DFT results

The complex formed by gallium-site magnesium and gallium-site tin in zinc-blende GaAs (No. 216) (charge 0, atom: Mg with 4 As at 2.53 to 2.55 Å, part of the defect) was studied in PBEsol ΔSCF on r²SCAN geometries (remark: such values missed their lab check, which had only other elements; one k-point can split like atoms by about 0.3 eV; the frozen core may make Mg's shifts 10 to 20% too large), where its Mg 2p binding energy minus that of magnesium substituting for gallium in charge state -1 equals 0.26 eV.